Simulation summary

We ran r2SCAN on the Ru_Pb defect in ordered PbZr0.5Ti0.5O3 (R3m) (at the 3a Wyckoff position with 9 O nearest neighbours, average distance 2.77 Å) (remark: this charge state isn't settled) and found that its nearest-neighbour distance dNN of Ru (neighbour: O), charge +1 is 1.95 angstrom, its magnitude of the Ru displacement from its lattice site for defect charge +1 is 1.30 angstrom, its nearest-neighbour distance dNN of Ru (neighbour: O), charge 0 is 2.02 angstrom, its magnitude of the Ru displacement from its lattice site for defect charge 0 is 1.36 angstrom, its nearest-neighbour distance dNN of Ru (neighbour: O), charge -1 is 2.05 angstrom and its magnitude of the Ru displacement from its lattice site for defect charge -1 is 1.53 angstrom.